First-principles data

formula	space group	case	functional	remark	substitution energy E_sub [eV]
tetragonal intermetallic Zr2InSn	P4/mmm, no. 123	Cd incorporated on the In sublattice (Cd_{In}), 1/8 substitution	PET-OMat-S (machine-learned potential)	-	0.17
tetragonal intermetallic W2Ir3Zn	P4/mmm, no. 123	Cd incorporated on the Zn sublattice (Cd_{Zn}), 1/4 substitution	r2SCAN+SOC	doubtful: it includes the strain energy of another functional's geometry	1.07
L12 Ni3Ge	Pm-3m, no. 221	Bi incorporated on the Ge sublattice (Bi_{Ge}), 1/8 substitution	HSE06	-	1.70
orthorhombic BaCa2MgSe4 (barium calcium magnesium selenide)	Cmcm, no. 63	As incorporated on the Se sublattice (As_{Se}) (next to 4 Ca), 1/16 substitution	PET-OMat-S (machine-learned potential)	-	2.67
Ti2RuZn	P4/mmm	Ga substituting for Zn, 1 in 8	LDA	doubtful: it includes the strain energy of another functional's geometry	-0.60
triclinic Mo3VS3Te5	P1, no. 1	Ta incorporated on the Mo sublattice (Ta_{Mo}) (site 1 of 3), 1/6 substitution	optB88-vdW	doubtful: it includes the strain energy of another functional's geometry	-1.04
wolframite-type nickel(II) molybdate	-	Bi incorporated on the Mo sublattice (Bi_{Mo}), 1/8 substitution	r2SCAN	not the ground state	6.27
tetragonal intermetallic Ti2Ru	I4/mmm, no. 139	Ta incorporated on the Ti sublattice (Ta_{Ti}), 1/18 substitution	r2SCAN+SOC	-	0.04
Al6P2As3Sb	P3m1	S substituting for As (site 3 of 3), 1 in 9	SOGGA	-	0.08
tetragonal zircon BiVO4	I41/amd	As substituting for Bi, 1 in 6	HSE06	doubtful: it includes the strain energy of another functional's geometry	1.26
orthorhombic TaIrSi (tantalum iridium silicide)	Pnma, no. 62	Nb incorporated on the Ta sublattice (Nb_{Ta}), 1/8 substitution	r2SCAN+SOC	doubtful: it includes the strain energy of another functional's geometry	-0.18
Nb3Te4	P63/m	In substituting for Nb, 1 in 18	HSE06	doubtful	2.34
monoclinic AgInSe2O8	C2/m, no. 12	F incorporated on the O sublattice (F_{O}) (site 2 of 3), 1/32 substitution	r2SCAN	-	-0.53
orthorhombic In4NAs3	Amm2, no. 38	S incorporated on the As sublattice (S_{As}) (site 1 of 2), 1/12 substitution	HSE06	-	-1.03
CuBiO2	Immm	H substituting for O, 1 in 16	r2SCAN	-	3.47
orthorhombic KLi2As (potassium lithium arsenide)	Pmmn, no. 59	Mn incorporated on the Li sublattice (Mn_{Li}), 1/32 substitution	r2SCAN	-	1.45
tetragonal intermetallic Ag5Al3	P-4m2, no. 115	Ga incorporated on the Al sublattice (Ga_{Al}) (next to 8 Ag and 4 Al), 1/12 substitution	r2SCAN	-	0.20
cubic LiTiIrSi (lithium titanium iridium silicide)	F-43m, no. 216	Mg incorporated on the Li sublattice (Mg_{Li}), 1/16 substitution	optB86b-vdW	doubtful: it includes the strain energy of another functional's geometry	1.70
Mg9In2Sn	P4/mmm	Cd substituting for Mg (site 1 of 4), 1 in 36	PBEsol+D3(BJ)	doubtful: it includes the strain energy of another functional's geometry	0.16
B-diniobium pentoxide	-	Zr incorporated on the Nb sublattice (Zr_{Nb}), 1/8 substitution	optB86b-vdW	doubtful: it includes the strain energy of another functional's geometry	0.70
monoclinic Y4SnPTe2	P2/m, no. 10	I incorporated on the Te sublattice (I_{Te}) (site 1 of 2), 1/8 substitution	HSE06	-	0.91
Y2AgZn4Al3	C222	Co substituting for Zn (site 2 of 3), 1 in 12	HSE06	doubtful: it includes the strain energy of another functional's geometry	0.87
SC16 gallium monoarsenide	-	Sn incorporated on the Ga sublattice (Sn_{Ga}), 1/32 substitution	GAM	doubtful: it includes the strain energy of another functional's geometry	0.50
W2Ru5Co	Amm2	Mo substituting for W (site 1 of 2), 1 in 8	PBEsol	-	0.03